{"formula": "LaAlO3 (amorphous)", "case": "reaction Al-O + H2 → Al-H + H-O of one molecule with one Al-O bond, final state for a typical Al–O bond (1.78 Å), Al coordinated by 4 O, leaving O coordinated by 2 Al and 1 La, angles to the bond 114° and 122°", "xc": "r2SCAN+rVV10", "remark": "a learned potential made the glass; other bonds change too", "net charge on the attacked Al by Bader partitioning [e]": 2.43, "Bader charge of the leaving oxygen [e]": -1.48, "Bader effective charge of the attacking H atom from the molecule [e]": -0.71, "Bader effective charge of the H atom that undergoes transfer [e]": 0.59}
{"formula": "Al3O3N (amorphous)", "case": "reaction Al-O + HCl → Al-Cl + H-O of one molecule with one Al-O bond, at one 1.81 Å bond picked for a low transition state, with the attacked Al bonded to 4 O and 1 N, and the leaving O to 3 Al at angles of 102° and 130° to the bond, before the molecule comes", "xc": "r2SCAN+rVV10", "remark": "a learned potential made the glass", "net charge on the attacked Al by Bader partitioning [e]": 2.49, "Bader charge of the leaving oxygen [e]": -1.67}